Simulation summary

With DFT-PBEsol, we obtain for the (110) surface plane of Fe₆CoPt₂Ni (P4mm, tetragonal) (thickness t = 3.8 Å) a computed band gap E_g of 0.00 eV. With AM05, we obtain for the (110) surface plane of HfTaW₂Si₂ (Fmm2, orthorhombic) (thickness t = 8.7 Å) a computed band gap E_g of 0.00 eV. With DFT-PBEsol, we obtain for the (010) surface plane of Ta₄CN (C2/m, monoclinic) (thickness t = 9.3 Å) a computed band gap E_g of 0.00 eV. With r2SCAN+rVV10, we obtain for V₂OH₄ (C2/m, monoclinic) a computed band gap E_g of 0.00 eV.